Simulation summary

## Ca2SnI6 (C2/m, monoclinic)
rVV10 results
calculated smallest valence-to-conduction band gap at the same k-point: 2.463 eV

## AgRhCo4Al6 (I4/mmm, tetragonal)
AM05 results
mean density of states in a window of roughly ±0.4 eV centred on EF: 0.442 states/eV per atom

## AgAuGa2Se4 (I-4)
DFT-LDA results
remark: doubtful: it includes the strain energy of another functional's geometry
ΔEf: -0.32 eV atom⁻¹

## Ba2Pt2SnSbGe4 (Amm2, orthorhombic)
optB86b-vdW results
mean density of states in a window of roughly ±0.2 eV centred on EF: 0.361 states/eV per atom

## CsSnBr3 (I4/mcm, tetragonal)
DFT-LDA results
calculated smallest valence-to-conduction band gap at the same k-point: 0.500 eV

## TiRu2RhAl2 (P4mm)
WC results
volume per atom: 13.7 A^3/atom

## MgSnZn2Te4 (C2/m, monoclinic)
r²SCAN+SOC results
mean density of states in a window of roughly ±0.2 eV centred on EF: 0.135 states/eV per atom

## Hf2RuZn (Fm-3m, cubic)
HSE06 hybrid DFT results
calculated band-gap energy: 0.00 eV

## CsRbLi4I6 (C2/m, monoclinic)
DD-RSH-CAM results
calculated smallest valence-to-conduction band gap at the same k-point: 5.919 eV

## RbO2Cl (Cmcm, orthorhombic), +1% isotropic strain within the (001) plane
r²SCAN+D4 results
calculated band-gap energy: 2.86 eV

## Mg2Hf2Zr (I4/mmm)
r2SCAN meta-GGA results
remark: without LO-TO splitting
highest phonon wavenumber at q = 0 (without LO–TO splitting): 258 cm-1

## K3VSe4 (I-43m, cubic)
r²SCAN+SOC results
ΔEf: -1.22 eV atom⁻¹

## TaSiSb (P4/nmm, tetragonal)
DFT (PBEsol) results
basal-plane ρλ: 34.66 10⁻¹⁶ Ω m²
ρ × λ parallel to the c axis: 40.47 10⁻¹⁶ Ω m²
Poisson's ratio (Hill): 0.220
longitudinal wave speed cL in a polycrystal: 5.314 km/s
aggregate shear-wave velocity VS: 3.183 km/s
θD from the mean sound velocity: 400.9 K

## In2GaAl2Sb5 (R3m)
DFT (PBEsol) results
C44: 22.10 GPa
Poisson's ratio (Hill): 0.281
theoretical Vickers hardness (Hv, empirical model): 3.737 GPa
longitudinal wave speed cL in a polycrystal: 3.980 km/s
aggregate shear-wave velocity VS: 2.197 km/s
θD from the mean sound velocity: 231.6 K

## BiTeF (P63mc)
SOGGA results
wavenumber of the lowest-lying optical phonon at the Brillouin zone centre (negative if imaginary): 11.98 cm-1
average ε∞: 9.984
directionally averaged long-wavelength refractive index: 3.160

## Zn2GaAl (C2/m), at 8 GPa
HISS results
mean density of states in a window of roughly ±0.2 eV centred on EF: 0.247 states/eV per atom
Fermi velocity averaged over the Fermi surface: 15.84 10⁵ m/s